formula  space group  system  theory  result
Lu3AlC  Pm-3m  on the lattice of Sc3AlC  SCAN+rVV10  density of states within about 0.2 eV of the Fermi level 0.185 states/eV per atom
Cd6ZnS7  R3m  -  Stillinger-Weber (force field)  bulk modulus 66 GPa
Hf2Nb2VN5  P3m1  -  PET-OMAD-S (machine-learned potential)  bulk modulus 280 GPa
Ba2AuO4  I4/mmm  -  HSE06  computed band gap 0.00 eV